Simulation summary

Q: What does PET-OMat-S (machine-learned potential) give for TiNi$_2$As$_2$ [P$\bar{3}$m1, no. 164]?
A: The formation energy per atom is -0.48 eV per atom.

Task: estimate the PET-OMat-S (machine-learned potential) result for Cs2Al2As2S [C2/m] (at 6 GPa).
Answer: lowest zone-center optical phonon frequency (negative if imaginary) 56.86 cm^-1